{"compound": "Pt(111)/PbI₂ monolayer", "method": "r2SCAN+rVV10", "work of separation without relaxation [J/m²]": 0.559, "interfacial separation d_int [Å]": 2.82, "contact work function [eV]": 5.83, "vacuum-level shift ΔE_vac upon sheet adsorption [eV]": -1.17}
{"compound": "W(110)/GaSe monolayer", "method": "r2SCAN+rVV10", "remark": "the sheet didn't stay whole", "work of separation without relaxation [J/m²]": 2.19, "interfacial separation d_int [Å]": 2.39, "contact work function [eV]": 5.00, "vacuum-level shift ΔE_vac upon sheet adsorption [eV]": -0.316}
{"compound": "monolayer phosphorene on Ti3C2Cl2", "method": "r2SCAN+rVV10", "work of separation without relaxation [J/m²]": 0.281, "interfacial separation d_int [Å]": 3.38, "contact work function [eV]": 4.53, "vacuum-level shift ΔE_vac upon sheet adsorption [eV]": 0.0966}
{"compound": "Pd(100)/TiS₃ monolayer", "method": "r2SCAN+rVV10", "work of separation without relaxation [J/m²]": 1.55, "interfacial separation d_int [Å]": 2.12, "contact work function [eV]": 5.16, "vacuum-level shift ΔE_vac upon sheet adsorption [eV]": -0.133}
{"compound": "Sb(011̄2)/GeSe monolayer", "method": "r2SCAN+rVV10", "work of separation without relaxation [J/m²]": 0.415, "interfacial separation d_int [Å]": 3.30, "contact work function [eV]": 4.22, "vacuum-level shift ΔE_vac upon sheet adsorption [eV]": 0.140}
{"compound": "TaS₂/InSe monolayer", "method": "r2SCAN+rVV10", "work of separation without relaxation [J/m²]": 0.250, "interfacial separation d_int [Å]": 3.32, "contact work function [eV]": 6.14, "vacuum-level shift ΔE_vac upon sheet adsorption [eV]": -0.301}
{"compound": "Ga(010)/MoSSe monolayer (S side down)", "method": "r2SCAN+rVV10", "work of separation without relaxation [J/m²]": 0.478, "interfacial separation d_int [Å]": 2.67, "contact work function [eV]": 4.82, "vacuum-level shift ΔE_vac upon sheet adsorption [eV]": -0.686}
{"compound": "AuAl₂(111)/α-In₂Se₃ monolayer (tetrahedral In down)", "method": "r2SCAN+rVV10", "work of separation without relaxation [J/m²]": 0.464, "interfacial separation d_int [Å]": 2.65, "contact work function [eV]": 4.43, "vacuum-level shift ΔE_vac upon sheet adsorption [eV]": 1.06}